4H-SiC, Er on C's site, 4H polytype, quasi-cubic (k) C site, charge +2, 1 unpaired electron, Er relaxed off the site, no free-carrier scattering, 1e20 defects/cm³, averaged over directions | r2SCAN + T-matrix and Boltzmann transport (remark: this method missed its lab check on dopants that give free carriers; the defect's scattering is probably a little low; leaves out scattering by the defect's spin or reorientation) | lattice thermal conductivity at 300 K (free paths limited by boundaries to 20 nm): 19.7 W/(m K) | lattice thermal conductivity at 300 K (free paths limited by boundaries to 100 nm): 34.2 W/(m K) | lattice thermal conductivity at 300 K (free paths limited by boundaries to 1000 nm): 47.0 W/(m K)